DFT results

Task: estimate the harmonic transition-state theory on optB88-vdW//rev-vdW-DF2 result for the formation of SiBr* and an adsorbed chlorine atom from SiBrCl* on silicon-terminated C49-type TiSi2(021) (Miller indices for a < c < b) (remark: the same calculation in rev-vdW-DF2 missed its lab check on barriers).
Answer: log10 of the forward rate constant in s⁻¹ (200 °C) 7.6, log10 of the forward rate constant in s⁻¹ (300 °C) 8.4, log10 of the forward rate constant in s⁻¹ (400 °C) 9.0 and log10 of the backward rate constant in s⁻¹ (300 °C, per site at unit coverages) 3.1

Q: What does harmonic transition-state theory on RPBE//rev-vdW-DF2 give for chlorine transfer to the surface (SiH3Cl* → SiH3* + Cl*) on tetragonal MoSi2(112) with Si termination and an initial Si adatom density of 16.9 nm⁻² (1.24 nm² of surface per periodic cell) (remark: the surface itself rearranges; the layer rearranges into a lower form than its reference; the layer has a lower arrangement that the search missed; counts from the reactant's rearranged layer; the reactant is unbound in this method, so this means little)?
A: The log10 of the forward rate constant in s⁻¹ (200 °C) is 3.9, the log10 of the forward rate constant in s⁻¹ (300 °C) is 5.3 and the log10 of the forward rate constant in s⁻¹ (400 °C) is 6.2.

Task: estimate the harmonic transition-state theory on rev-vdW-DF2 result for dissociation of adsorbed AlH(N(CH3)2) into adsorbed AlH and adsorbed N(CH3)2 on Al/Rh-terminated RhAl(110) (remark: this method missed its lab check on barriers).
Answer: log10 of the forward rate constant in s⁻¹ (200 °C) 1.4, log10 of the forward rate constant in s⁻¹ (300 °C) 3.1, log10 of the forward rate constant in s⁻¹ (400 °C) 4.3 and log10 of the backward rate constant in s⁻¹ (300 °C, per site at unit coverages) 10.8

Task: estimate the harmonic transition-state theory on optB88-vdW//rev-vdW-DF2 result for the reaction Ru(CH2CHCHCH2)(PhEt)* → Ru(cyclo[C(CH2CH2)CHCHCHCHCH])(CH2CHCHCH2)* + H* on Ru(10-15) (PhEt: ethylbenzene) (remark: the same calculation in rev-vdW-DF2 missed its lab check on barriers; DFT didn't follow the whole path; further bonds break past the saddle).
Answer: log10 of the forward rate constant in s⁻¹ (200 °C) 4.0, log10 of the forward rate constant in s⁻¹ (300 °C) 5.3, log10 of the forward rate constant in s⁻¹ (400 °C) 6.3 and log10 of the reaction probability per collision from the gas (300 °C) 0.0

Q: What does harmonic transition-state theory on rev-vdW-DF2 give for NH2N(a) → NH2(a) + N(a) on the Mo(110) facet (remark: this method missed its lab check on barriers)?
A: The log10 of the forward rate constant in s⁻¹ (200 °C) is 8.0, the log10 of the forward rate constant in s⁻¹ (300 °C) is 9.0, the log10 of the forward rate constant in s⁻¹ (400 °C) is 9.7 and the log10 of the backward rate constant in s⁻¹ (300 °C, per site at unit coverages) is -8.2.

Task: estimate the harmonic transition-state theory on optB88-vdW//rev-vdW-DF2 result for the B2(a) → 2 B(a) step on a NbSi2(10-12) slab with Si termination (remark: the same calculation in rev-vdW-DF2 missed its lab check on barriers; the surface itself rearranges; a lower path, on which other bonds change too, may exist).
Answer: log10 of the forward rate constant in s⁻¹ (200 °C) 3.5, log10 of the forward rate constant in s⁻¹ (300 °C) 5.2, log10 of the forward rate constant in s⁻¹ (400 °C) 6.4 and log10 of the backward rate constant in s⁻¹ (300 °C, per site at unit coverages) -1.0

Q: What does harmonic transition-state theory on RPBE//rev-vdW-DF2 give for RuH* + H* → Ru* + H2* on the aluminum-terminated (100) surface of RuAl (remark: the saddle is only one stage's, and another may be higher; DFT didn't follow the whole path)?
A: The log10 of the forward rate constant in s⁻¹ (200 °C, per site at unit coverages) is 10.2, the log10 of the forward rate constant in s⁻¹ (300 °C, per site at unit coverages) is 11.3 and the log10 of the forward rate constant in s⁻¹ (400 °C, per site at unit coverages) is 12.1.

Q: What does harmonic transition-state theory on rev-vdW-DF2 give for the reaction RhCp(CO)2* → RhCp(CO)* + CO* on Rh(111) precovered with 10.2 O per nm² (1.57 nm² of surface per periodic cell) (remark: this method missed its lab check on clean surfaces' barriers; may be too fast, as any rise to the separated fragments isn't counted)?
A: The log10 of the forward rate constant in s⁻¹ (200 °C) is 9.6, the log10 of the forward rate constant in s⁻¹ (300 °C) is 10.1, the log10 of the forward rate constant in s⁻¹ (400 °C) is 10.4 and the log10 of the reaction probability per collision from the gas (300 °C, if the layer doesn't block it) is 0.0.